DFT results

BrIrPr (P-3m1), orbitals: Br Ir Pr | r²SCAN+rVV10 (remark: 4f levels left out) | monolayer ionization potential 4.73 eV | vacuum level offset ΔE_vac between the two sides of an isolated layer 0.00 eV | calculated bandgap difference ΔEg (isolated layer minus bulk crystal) 0.00 eV | energy cost of exfoliation per unit area (ΔE_exf) 13.26 meV Å⁻² | Br s contribution to the DOS at the Fermi level of the freestanding layer 0.00 %
I2La2Te (R-3m), orbitals: I La Te | r²SCAN+D4 | monolayer ionization potential 3.75 eV | vacuum level offset ΔE_vac between the two sides of an isolated layer 0.00 eV | calculated bandgap difference ΔEg (isolated layer minus bulk crystal) 0.00 eV | isolated-layer net areal moment density m/A 0 μB per nm² | energy cost of exfoliation per unit area (ΔE_exf) 9.58 meV Å⁻²
CrTe5 (P-1) | r²SCAN+rVV10 | monolayer ionization potential 5.07 eV | vacuum level offset ΔE_vac between the two sides of an isolated layer 0.00 eV | calculated bandgap difference ΔEg (isolated layer minus bulk crystal) 0.00 eV | isolated-layer net areal moment density m/A 0 μB per nm² | energy cost of exfoliation per unit area (ΔE_exf) 19.2 meV Å⁻²
scandium(I) chloride (R-3m) | rev-vdW-DF2 | monolayer ionization potential 4.59 eV | vacuum level offset ΔE_vac between the two sides of an isolated layer 0.00 eV | calculated bandgap difference ΔEg (isolated layer minus bulk crystal) 0.00 eV | isolated-layer net areal moment density m/A 14.5 μB per nm² | energy cost of exfoliation per unit area (ΔE_exf) 15.4 meV Å⁻²
HfSe5 (Cmcm), orbitals: Hf Se | r²SCAN+D4 | monolayer ionization potential 5.11 eV | vacuum level offset ΔE_vac between the two sides of an isolated layer 0.00 eV | calculated bandgap difference ΔEg (isolated layer minus bulk crystal) 0.00 eV | isolated-layer net areal moment density m/A 0 μB per nm² | energy cost of exfoliation per unit area (ΔE_exf) 13.8 meV Å⁻²
BGd (R-3m) | r²SCAN+rVV10 | monolayer ionization potential 3.68 eV | vacuum level offset ΔE_vac between the two sides of an isolated layer 0.00 eV | calculated bandgap difference ΔEg (isolated layer minus bulk crystal) 0.00 eV | isolated-layer net areal moment density m/A 170.8 μB per nm² | energy cost of exfoliation per unit area (ΔE_exf) 113.6 meV Å⁻²
N2Sr2Zr (P-3m1) | r²SCAN+rVV10 | monolayer ionization potential 3.82 eV | vacuum level offset ΔE_vac between the two sides of an isolated layer 0.00 eV | calculated bandgap difference ΔEg (isolated layer minus bulk crystal) 0.00 eV | isolated-layer net areal moment density m/A 0 μB per nm² | energy cost of exfoliation per unit area (ΔE_exf) 84.0 meV Å⁻²
SeTa2 (P4/nmm) | optB86b-vdW | monolayer ionization potential 3.88 eV | vacuum level offset ΔE_vac between the two sides of an isolated layer 0.00 eV | calculated bandgap difference ΔEg (isolated layer minus bulk crystal) 0.00 eV | isolated-layer net areal moment density m/A 0 μB per nm² | energy cost of exfoliation per unit area (ΔE_exf) 34.0 meV Å⁻²
Au2PdTe6 (P-31m) | optB86b-vdW | monolayer ionization potential 4.80 eV | vacuum level offset ΔE_vac between the two sides of an isolated layer 0.00 eV | calculated bandgap difference ΔEg (isolated layer minus bulk crystal) 0.00 eV | isolated-layer net areal moment density m/A 0 μB per nm² | energy cost of exfoliation per unit area (ΔE_exf) 57.6 meV Å⁻²